Calculated properties

SiC (P63mc), 4H polytype, in uniaxial strain normal to (11-20), lateral lattice held | r2SCAN | separation of the silicon–carbon neighbours most extended by the load at 33% applied tensile strain: 2.327 Å